DFT results

- GaMg2SbO6 (R3): r²SCAN bulk modulus 184 GPa
- ordered Mg0.5Hg0.5Se (Pmn21): r2SCANh static permittivity 12.1
- BiSnCdSb (R3m): r2SCAN+rVV10 energy of formation 0.09 eV/atom
- AlGaAsP (R3m): HSE06 lattice thermal conductivity along a at 300 K by the Boltzmann equation in HSE06 53.05 W/(m K), lattice thermal conductivity along b at 300 K by the Boltzmann equation in HSE06 53.05 W/(m K), lattice thermal conductivity along c at 300 K by the Boltzmann equation in HSE06 46.88 W/(m K), free path beyond which half of the heat is carried at 300 K by the Boltzmann equation in HSE06 290.2 nm, mean lattice thermal conductivity with one isotope of each element at 300 K by the Boltzmann equation in HSE06 52.38 W/(m K), share of the heat-carrying phonons' scattering that is by four-phonon collisions at 300 K by the Boltzmann equation in HSE06 8.2 %
- NbSnO4 (Cm): r²SCAN density 5.76 g/cm³, energy above competing phases 103 meV/atom, cohesive energy 5.81 eV/atom
- Ru6Zr5Mg (Immm): r²SCAN energy of formation -0.64 eV/atom
- Mg4Se3S (R3m), temperature: 300, mass of: Se, mass: 32.1: Boltzmann equation in r2SCAN, with Se's mass set to 32.1 mean lattice thermal conductivity at 300 K by the Boltzmann equation in r2SCAN, with one element's mass changed 24.87 W/(m K), lattice thermal conductivity in its best direction at 300 K by the Boltzmann equation in r2SCAN, with one element's mass changed 25.84 W/(m K), lattice thermal conductivity in its worst direction at 300 K by the Boltzmann equation in r2SCAN, with one element's mass changed 22.93 W/(m K), ratio of the best direction's lattice thermal conductivity to the worst's at 300 K by the Boltzmann equation in r2SCAN, with one element's mass changed 1.13, mean lattice thermal conductivity with one isotope of each element at 300 K by the Boltzmann equation in r2SCAN, with one element's mass changed 26.31 W/(m K), mean width of the phonons, as a share of their frequency, at 300 K by the Boltzmann equation in r2SCAN, with one element's mass changed 0.76 %
- LaIr2Al2 (P4/nmm), (102) surface: r²SCAN surface energy 1.64 J/m2